Computed values

We ran GGA-PBEsol on CdB2O4 [I4/m] (on the lattice of MgB2O4) and found that its average electron effective mass is 0.54 mₑ.
When Sr2CoH5 [I4mm] is calculated with mBJ (remark: doubtful), the average electron effective mass is 1.05 mₑ.
When AlB2N3 [C2/m] (at a pressure of 0.5 GPa) is calculated with r2SCAN+rVV10 (remark: doubtful), the average electron effective mass is 0.67 mₑ.
When SnGe2SiO8 [Cmmm] is calculated with mBJ, the average electron effective mass is 0.33 mₑ.
When ScGe2BiTe5 [P3m1] ((0001) biaxial strain, ε∥ = -3%, ε⊥ = 0) is calculated with GLLB-SC, the average electron effective mass is 1.30 mₑ.
We ran GGA-PBEsol on Pb5STe4 [R-3m] (under biaxial strain of +2.25% in the (11-20) plane) and found that its average electron effective mass is 0.13 mₑ.
We ran r²SCAN on alpha-silver gallium oxide [R-3m] (under biaxial strain of +1.5% in the (0001) plane) and found that its average electron effective mass is 0.34 mₑ.
When Y2CuAgSe4 [Pm] (under biaxial strain of +2.4% in the (001) plane) is calculated with r²SCAN, the average electron effective mass is 0.69 mₑ.